Computed values

## half-Heusler ScNiBi in F-43m, no. 216
r²SCAN results
total magnetic moment per atom: 0.0 μB/atom